DFT results

1. ZnCu2Br4 [No. 111], under 3 GPa pressure: GFN1-xTB (tight binding) lowest optical phonon at the zone centre (negative if imaginary) 50.30 cm⁻¹
2. InBa2O3Br [No. 129], -1% equibiaxial strain in (001): r2SCAN+D3(BJ) static dielectric constant 16.9
3. SnTa4C2As [No. 187]: MACE-MPA-0 (machine-learned potential) formation energy -0.50 eV/atom
4. dizirconium silicide [No. 140]: DFT-PBEsol resistivity from phonons at 300 K (in the basal plane) 28.77 μΩ cm, resistivity from phonons at 300 K (along c) 11.54 μΩ cm, electrons' mean free path at 300 K 9.794 nm; vs experiment: resistivity 49.4 μΩ cm (tetragonal)
5. Li3NaK2Cs2Te4 [No. 42]: DFT-HSE06 calculated band gap 2.87 eV
6. FeNbHf [No. 74], fixed TaNbFe cell: DFT-r2SCAN calculated band gap 0.00 eV
7. La2B [No. 166]: SevenNet-l3i5 (machine-learned potential) volume 30.0 Å³/atom
8. Ag2CsRbTe2 [No. 12]: DFT-HSE06 volume 36.7 Å³/atom